Computed values

According to r²SCAN+rVV10, a surface Zn atom (bonded to 3 S, and to N of the adsorbate; 0.2 Å below the adsorbate-free surface's top heavy atom) beside intact adsorbed aniline on bare zinc-blende ZnS(110) (θ = 0.82 nm⁻²) has a shortest Zn–S bond length of 2.29 Å, a longest Zn–S bond length of 2.33 Å and a bond length between surface Zn and adsorbate N of 2.17 Å.